DFT results

| crystal | symmetry | case | method | result |
|---|---|---|---|---|
| CdCu2GeSSe3 | No. 8 | at 2 GPa | HSE12s | calculated smallest direct gap 1.330 eV |
| ZrAgSn | F-43m | - | HSE06 | calculated band gap 0.00 eV |
| InAlPSb | R3m | - | LAK | formation energy -0.27 eV/atom |
| RuPtP | F$\bar{4}$3m | - | HSE06 | formation energy -0.66 eV/atom |
| TaCu$_{3}$Zn$_{2}$ | P4/mmm | - | PBEsol | lowest optical phonon at the zone centre (negative if imaginary) 94.14 cm⁻¹; resistivity from phonons at 300 K (in the basal plane) 8.364 μΩ cm; resistivity from phonons at 300 K (along c) 18.98 μΩ cm; electron-phonon coupling constant λ 0.357; electrons' mean free path at 300 K 10.04 nm |
| ZrCoNiSi$_{2}$ | I$\bar{4}$m2 | uniaxially strained by -1% along [001] | PBEsol | density of states within about 0.2 eV of the Fermi level 0.678 states/eV per atom; spin polarisation near the Fermi level 8.14 %; largest spin moment on one atom 0.420 μB; energy relative to the unstrained cell 0.683 meV/atom; uniaxial stress, positive in tension -1.975 GPa |
| CsYIn$_{2}$Br$_{3}$Cl$_{3}$ | P1 | - | PBEsol | density 3.669 g/cm³; mean distance to the nearest neighbour 2.825 Å; lattice constant a 7.189 Å; lattice constant b 7.890 Å; lattice constant c 8.051 Å; mean distance from Cl to its nearest neighbour 2.622 Å |
| La$_{2}$SnSi$_{3}$Sb$_{2}$ | Fmmm | - | r²SCAN | mean distance from Si to its 12 nearest neighbours 3.249 Å |
| WMn$_{2}$Pt | P4/mmm | uniaxially strained by +1.6% along [110] | PBEsol | density of states within about 0.2 eV of the Fermi level 0.808 states/eV per atom; mean Fermi velocity 3.658 10⁵ m/s; spin polarisation near the Fermi level -37.28 %; largest spin moment on one atom 1.188 μB; energy relative to the unstrained cell 3.972 meV/atom; uniaxial stress, positive in tension 5.976 GPa |
| Zr4Ga3Si5 | Cm | - | PBEsol | calculated band gap 0.00 eV |
| Ga3AlAsSb3 | Cm | - | r²SCAN | formation energy -0.28 eV/atom |
| CdHgZn$_{2}$Se$_{4}$ | R3m | - | r²SCAN | formation energy -0.65 eV/atom |